SnGeO4 in Cmmm, -1.2% uniaxial strain along [010]; r2SCAN; computed smallest direct gap 1.832 eV
CrAs in P63/mmc; PBE; density of states within about 0.2 eV of the Fermi level 0.595 states/eV per atom; mean Fermi velocity 4.211 10⁵ m/s; spin polarisation near the Fermi level 26.35 %; largest spin moment on one atom 2.392 μB [experimental value: CrAs (MnP type, Pnma): ordered moment 1.67 μB (for Cr, double helix)]
In2Ga2AlSb5 in R3m, (0001) in-plane biaxial strain of +1.5%, no out-of-plane cell relaxation; r2SCAN (remark: without LO-TO splitting); highest zone-center phonon 310 cm-1
Sb in I4_1/amd; LDA; density of states within about 0.2 eV of the Fermi level 0.525 states/eV per atom; mean Fermi velocity 13.80 10⁵ m/s
MoCu in R-3m; PBEsol; density of states within about 0.2 eV of the Fermi level 0.722 states/eV per atom; mean Fermi velocity 5.837 10⁵ m/s
TaSnS4, two-dimensional crystal, uniaxially strained in-plane by +1.5%, normal to a shortest lattice vector; PBEsol; density of states within about 0.2 eV of the Fermi level 0.415 states/eV per atom; energy relative to the unstrained cell 1.756 meV/atom; uniaxial stress, positive in tension 1.029 N/m
LiCdH2 in P4/mmm; vdW-DF; density of states within about 0.2 eV of the Fermi level 0.186 states/eV per atom; mean Fermi velocity 8.473 10⁵ m/s
SnSi4Ge5 in R3m; MACE-MPA-0 (machine-learned potential); volume 23 Å³/atom
inverse spinel Cd2SnO4 in Imma; r2SCAN; transverse speed of sound in a polycrystal 2.458 km/s; elastic Debye temperature 341.2 K
Cs3CoGe4 in Pmmn; PBE; magnetic moment 0.1 μB/atom
Mg2CuZnO4 in P4/mmm; r2SCAN+rVV10; density of states within about 0.2 eV of the Fermi level 0.175 states/eV per atom
Mn3SeO6 in R3, on the lattice of Mn3TeO6; PBEsol; computed band gap 0.5 eV